{"compound": "Sr3ZrSi2O9", "space_group": "P21/c", "system": "As on Si's site", "method": "the study of a defect in HSE06 (with r2SCAN's lattice and size correction)", "E_C − E_D for As (HSE06) [eV]": 2.96, "HSE06 defect acceptor level above the VBM [eV]": 3.40, "min(E_T − E_V, E_C − E_T) for the deepest defect level in HSE06 [eV]": 2.96}